Q: What does PBEsol give for Ca2Mg3Pd2 in C2/m (+1% biaxial strain in the (001) plane)?
A: The density of electronic states g(E) within roughly 0.2 eV on either side of the Fermi level is 0.510 states/eV per atom, the ΔE vs. the undeformed cell is 1.054 meV/atom and the average in-plane normal stress (+ tensile, − compressive) is 0.713 GPa.

Task: estimate the LDA result for ZrPd6In in P4/mmm.
Answer: density of electronic states g(E) within roughly 0.2 eV on either side of the Fermi level 0.380 states/eV per atom

Q: What does HSE06 give for Ir₃Cu in R3̄m (in the Ir₃Pt lattice)?
A: The density of electronic states g(E) within roughly 0.2 eV on either side of the Fermi level is 0.642 states/eV per atom and the average electron speed at the Fermi level is 6.654 10⁵ m/s.

Q: What does HSE06 give for LiYSn₂ in I4/mmm?
A: The density of electronic states g(E) within roughly 0.2 eV on either side of the Fermi level is 0.259 states/eV per atom and the average electron speed at the Fermi level is 7.436 10⁵ m/s.